Calculated properties

a-SiTe | r²SCAN (remark: a learned potential made the glass) | ε(0): 12.2
a-La<sub>9.4</sub>Te<sub>25.5</sub>O<sub>65.1</sub> | r²SCAN (remark: a learned potential made the glass) | ε(0): 17.5
a-SiSe (atomic ratio Si:Se = 38:62) | r²SCAN (remark: a learned potential made the glass) | ε(0): 6.02
a-Si:H (78 at.% Si and 22 at.% H, density 2.096 g/cm³) | r²SCAN (remark: a learned potential made the glass) | ε(0): 13.5
a-In<sub>28.9</sub>W<sub>4.8</sub>Si<sub>2.9</sub>O<sub>63.4</sub> | r²SCAN (remark: a learned potential made the glass) | ε(0): 13.8
a-Ga<sub>14.8</sub>In<sub>13.1</sub>Zn<sub>9</sub>Hf<sub>4.1</sub>O<sub>59</sub> | r²SCAN (remark: a learned potential made the glass) | ε(0): 14.6
amorphous Al71Si15Ca14 oxide | r²SCAN (remark: a learned potential made the glass) | ε(0): 8.20
a-Al<sub>15</sub>Sn<sub>12.7</sub>In<sub>9.7</sub>O<sub>62.5</sub> | r²SCAN (remark: a learned potential made the glass) | ε(0): 13.1
a-GeAs<sub>4</sub>Se<sub>5</sub> | r²SCAN (remark: a learned potential made the glass) | ε(0): 10.4
amorphous Hf53Si24Nb23 oxide | r²SCAN (remark: a learned potential made the glass) | ε(0): 13.6
amorphous In85W10Zr5 oxide | r²SCAN (remark: a learned potential made the glass) | ε(0): 18.7
amorphous Si61Al24Li15 oxide | r²SCAN (remark: a learned potential made the glass) | ε(0): 5.02
a-Al<sub>23</sub>Y<sub>13.6</sub>Sr<sub>6</sub>O<sub>50.5</sub>N<sub>6.9</sub> | r²SCAN (remark: a learned potential made the glass) | ε(0): 12.8
amorphous Zr77Ge5Te18 oxide | r²SCAN (remark: a learned potential made the glass) | ε(0): 20.9
a-GeAsTe (atomic ratio Ge:As:Te = 44:20:36) | r²SCAN (remark: a learned potential made the glass) | ε(0): 24.2
a-SbTeS (atomic ratio Sb:Te:S = 40:24:36) | r²SCAN (remark: a learned potential made the glass) | ε(0): 30.0
a-AsSeS (atomic ratio As:Se:S = 23:37:40) | r²SCAN (remark: a learned potential made the glass) | ε(0): 8.36
amorphous La71Hf29 oxide | r²SCAN (remark: a learned potential made the glass) | ε(0): 23.7
a-Zn<sub>27.3</sub>In<sub>18.2</sub>O<sub>54.5</sub> | r²SCAN (remark: a learned potential made the glass) | ε(0): 13.3
a-Ga<sub>23.2</sub>Al<sub>8.5</sub>Sn<sub>6.9</sub>O<sub>61.4</sub> | r²SCAN (remark: a learned potential made the glass) | ε(0): 11.3
amorphous Hf52Al24Ti18Sr6 oxide | r²SCAN (remark: a learned potential made the glass) | ε(0): 16.1
a-Ga<sub>15.1</sub>In<sub>11.7</sub>Hf<sub>11</sub>O<sub>62.2</sub> | r²SCAN (remark: a learned potential made the glass) | ε(0): 15.6
a-InGeSbTe (atomic ratio In:Ge:Sb:Te = 16:14:17:53) | r²SCAN (remark: a learned potential made the glass) | ε(0): 28.3
a-Al<sub>24.8</sub>La<sub>12.4</sub>Sc<sub>2.8</sub>O<sub>60</sub> | r²SCAN (remark: a learned potential made the glass) | ε(0): 14.1